First-principles data

## Na15CaIn4O9F11 (Pm)
HSE06 results
calculated band gap in the presence of spin-orbit coupling: 2.61 eV

## Sr5Ca2Hf7(BO3)14 (R-3, no. 148)
PBE0 results
calculated band gap in the presence of spin-orbit coupling: 7.82 eV
density: 5.15 g/cm^3
formation energy with respect to competing phases: 1 meV/atom

## Na2La2TiV3O12 (R32, no. 155)
r2SCAN results
calculated band gap in the presence of spin-orbit coupling: 0.13 eV

## Pt8CrO4(SO4)7 (P-4, no. 81)
HSE06 results
calculated band gap in the presence of spin-orbit coupling: 1.62 eV